DFT results

We ran r²SCAN+rVV10 on Pm-3m TiRu(110) on F-43m ZnS(110) and found that its shortest interatomic distance across the interface is 2.43 Å and its interface dipole potential is 0.373 eV.
We ran r²SCAN+rVV10 on Pm-3m SrTl(111) on R3m Sb2TeSe2(0001) and found that its shortest interatomic distance across the interface is 3.15 Å.
When Fm-3m Cs2PbCl6(111) on F-43m ZnS(111)A, fit 2 is calculated with r²SCAN+rVV10, the shortest interatomic distance across the interface is 2.11 Å.
We ran r²SCAN+rVV10 on a tetragonal Sn(110)/monoclinic HfSe3(001) stack and found that its shortest interatomic distance across the interface is 2.87 Å and its interface dipole potential is -0.502 eV.
When R-3 ZnGeO3(0001) on Fd-3m Si(111) is calculated with r²SCAN+rVV10, the shortest interatomic distance across the interface is 1.76 Å.
When a D0a Cu3Al(001)/rhombohedral IrF3(0001) stack is calculated with r²SCAN+rVV10, the shortest interatomic distance across the interface is 1.74 Å and the interface dipole potential is -1.84 eV.
We ran r²SCAN+rVV10 on an orthorhombic Ag3Sn(100)/orthorhombic LaInO3(110) stack and found that its shortest interatomic distance across the interface is 2.11 Å and its interface dipole potential is 1.24 eV.
When a t-ZrO2(100)/SiO2(001) [P4_12_12] stack, coincidence cell 3 is calculated with r²SCAN+rVV10, the shortest interatomic distance across the interface is 1.66 Å and the interface dipole potential is -3.20 eV.
When Pm-3n V3Sn(110) on P63mc CdSe(11-20) is calculated with r²SCAN+rVV10, the shortest interatomic distance across the interface is 2.43 Å and the interface dipole potential is -0.536 eV.
We ran r²SCAN+rVV10 on a tetragonal InGaAs2(100) [zincblende (110)]/cubic AlSb(100) stack and found that its shortest interatomic distance across the interface is 2.40 Å and its interface dipole potential is -0.641 eV.
When a t-ZrO2(001)/cubic MgAl2O4(100) stack is calculated with r²SCAN+rVV10, the shortest interatomic distance across the interface is 1.81 Å.
When a cubic TiN(100)/hexagonal MnTe(10-10) stack is calculated with r²SCAN+rVV10, the shortest interatomic distance across the interface is 3.11 Å and the interface dipole potential is -1.59 eV.
We ran r²SCAN+rVV10 on P4/mmm TiAlN2(001) [rock salt (100)] on Fm-3m MgO(100), fit 2 and found that its shortest interatomic distance across the interface is 1.93 Å and its interface dipole potential is 1.06 eV.
We ran r²SCAN+rVV10 on a CdI2-type PdTe2(0001)/high-temperature hexagonal BaAl2O4(0001) stack and found that its shortest interatomic distance across the interface is 2.92 Å and its interface dipole potential is -0.182 eV.
We ran r²SCAN+rVV10 on a face-centered cubic Au(100)/tetragonal ZnGa2Se4(001) stack and found that its shortest interatomic distance across the interface is 2.54 Å and its interface dipole potential is -0.578 eV.
We ran r²SCAN+rVV10 on a hexagonal NbAu2(10-10)/trigonal SrMg2N2(10-11) stack, coincidence cell 3 and found that its shortest interatomic distance across the interface is 1.95 Å and its interface dipole potential is 3.17 eV.
We ran r²SCAN+rVV10 on a cubic Rb2S(111)/cubic ZnAl2O4(111) stack and found that its shortest interatomic distance across the interface is 2.18 Å.
We ran r²SCAN+rVV10 on a body-centered cubic Nb(110)/cubic Y3Al5O12(110) stack and found that its shortest interatomic distance across the interface is 1.98 Å.
We ran r²SCAN+rVV10 on an α-W(100)/tetragonal RuIn3(001) stack and found that its shortest interatomic distance across the interface is 2.55 Å and its interface dipole potential is 0.362 eV.
We ran r²SCAN+rVV10 on a hexagonal NiSb(10-10)/C54 RuAl2(101) stack and found that its shortest interatomic distance across the interface is 2.64 Å and its interface dipole potential is -0.0497 eV.
We ran r²SCAN+rVV10 on Pnma Ni2Si(001) on Cmcm Ta3N5(001) and found that its shortest interatomic distance across the interface is 1.90 Å and its interface dipole potential is 1.12 eV.
We ran r²SCAN+rVV10 on a tetragonal Sn(100)/tetragonal CdZnTe2(100) [zincblende (110)] stack and found that its shortest interatomic distance across the interface is 2.88 Å and its interface dipole potential is -0.547 eV.
When a body-centered cubic V(110)/half-Heusler HoNiSb(110) stack is calculated with r²SCAN+rVV10, the shortest interatomic distance across the interface is 2.35 Å and the interface dipole potential is 1.40 eV.
When a face-centered cubic Au(100)/tetragonal BaTiO3(100) stack is calculated with r²SCAN+rVV10, the shortest interatomic distance across the interface is 2.51 Å and the interface dipole potential is 0.825 eV.